r2SCAN run on ZrCuInGa [No. 47] finished: electric field gradient Vzz at Zr = -3.39 ×10²¹ V/m², ηQ(Zr) = 0.10, size of the Zr NMR quadrupolar coupling CQ = 14.4 MHz, highest pure quadrupole resonance frequency of zirconium = 4.32 MHz, electric field gradient Vzz at Cu = 2.58 ×10²¹ V/m², ηQ(Cu) = 0.07
r2SCAN run on potassium difluorophosphate [No. 62] finished: electric field gradient Vzz at K = 1.29 ×10²¹ V/m², ηQ(K) = 0.51, size of the K NMR quadrupolar coupling CQ = 1.88 MHz, highest pure quadrupole resonance frequency of potassium = 0.979 MHz, electric field gradient Vzz at P = -10.4 ×10²¹ V/m², ηQ(P) = 0.47
r2SCAN run on ZrPd14Au [P4/mmm] finished: electric field gradient Vzz at Zr = -2.60 ×10²¹ V/m², ηQ(Zr) = 0.00, size of the Zr NMR quadrupolar coupling CQ = 11.1 MHz, highest pure quadrupole resonance frequency of zirconium = 3.33 MHz
r2SCAN run on V6RuIr5 [No. 65] finished: electric field gradient Vzz at Ru = 6.49 ×10²¹ V/m², ηQ(Ru) = 0.22, size of the Ru NMR quadrupolar coupling CQ = 72.2 MHz, highest pure quadrupole resonance frequency of ruthenium = 21.4 MHz
r2SCAN run on Sc3MgCo [No. 11] finished: electric field gradient Vzz at Mg = 0.18 ×10²¹ V/m², ηQ(Mg) = 0.63, size of the Mg NMR quadrupolar coupling CQ = 0.887 MHz, highest pure quadrupole resonance frequency of magnesium = 0.250 MHz, electric field gradient Vzz at Co = -5.21 ×10²¹ V/m², ηQ(Co) = 0.57
r2SCAN run on Mg3MnIr2 [No. 227] finished: electric field gradient Vzz at Mg = -2.46 ×10²¹ V/m², ηQ(Mg) = 0.47, size of the Mg NMR quadrupolar coupling CQ = 11.8 MHz, highest pure quadrupole resonance frequency of magnesium = 3.42 MHz, electric field gradient Vzz at Mn = -3.01 ×10²¹ V/m², ηQ(Mn) = 0.01
r2SCAN+rVV10 run on C14H15BrN2O [No. 4] finished: electric field gradient Vzz at O = 16.4 ×10²¹ V/m², ηQ(O) = 0.92, size of the O NMR quadrupolar coupling CQ = 10.1 MHz, highest pure quadrupole resonance frequency of oxygen = 2.72 MHz, electric field gradient Vzz at Br = 73.8 ×10²¹ V/m², ηQ(Br) = 0.05
r2SCAN+rVV10 run on K4La3NpTe8 [No. 166] finished: electric field gradient Vzz at La = 1.84 ×10²¹ V/m², ηQ(La) = 0.23, size of the La NMR quadrupolar coupling CQ = 9.18 MHz, highest pure quadrupole resonance frequency of lanthanum = 1.96 MHz